First-principles data

When Sc2Ga3AlN6 in C2/m is calculated with MACE-MPA-0 (machine-learned potential) (remark: without LO-TO splitting), the top zone-centre optical mode is 623 cm⁻¹.
When CdZn4SeTe4 in R3m is calculated with Stillinger-Weber (force field) (remark: without LO-TO splitting), the top zone-centre optical mode is 299 cm⁻¹.
When ZrTi6Ge4 in R-3m is calculated with GGA-PBEsol (remark: without LO-TO splitting), the top zone-centre optical mode is 325 cm⁻¹.
When Sr2Sn3O8 in C2/m is calculated with rigid-ion Morse (force field) (remark: without LO-TO splitting), the top zone-centre optical mode is 737 cm⁻¹.
We ran EAM (force field) on Fe5Pt in R-3m (remark: not the ground state; without LO-TO splitting) and found that its top zone-centre optical mode is 288 cm⁻¹.
We ran SevenNet-0 (machine-learned potential) on CaRhP in P2_13 (remark: without LO-TO splitting) and found that its top zone-centre optical mode is 338 cm⁻¹.
When Sc3Ir2Co in Cmmm is calculated with PET-OMat-S (machine-learned potential) (remark: without LO-TO splitting), the top zone-centre optical mode is 341 cm⁻¹.
We ran GGA-PBEsol on TiNb3CN3 in R3m (remark: without LO-TO splitting) and found that its top zone-centre optical mode is 701 cm⁻¹.
We ran GGA-PBEsol on RaFAt in P4/nmm (remark: without LO-TO splitting) and found that its top zone-centre optical mode is 224 cm⁻¹.
When CsH2I in Pmmn is calculated with PBEsol+D3(BJ) (remark: without LO-TO splitting), the top zone-centre optical mode is 4057 cm⁻¹.
When AuCuNi3Sn2 in Cm is calculated with GGA-PBEsol (remark: without LO-TO splitting), the top zone-centre optical mode is 276 cm⁻¹.
When Ag8Cu in R-3 is calculated with PET-MAD-S 1.6 (machine-learned potential) (remark: without LO-TO splitting), the top zone-centre optical mode is 160 cm⁻¹.
We ran vdW-DF-C09 on BiAsSe3 in R3m (remark: without LO-TO splitting) and found that its top zone-centre optical mode is 214 cm⁻¹.
We ran GGA-PBEsol on CaPtAl in P-62m (remark: without LO-TO splitting) and found that its top zone-centre optical mode is 335 cm⁻¹.
When Ti6N2O in P-31m is calculated with SevenNet-l3i5 (machine-learned potential) (remark: without LO-TO splitting), the top zone-centre optical mode is 433 cm⁻¹.
We ran GGA-PBEsol on IrPdGe2 in Pmn2_1 (remark: without LO-TO splitting) and found that its top zone-centre optical mode is 267 cm⁻¹.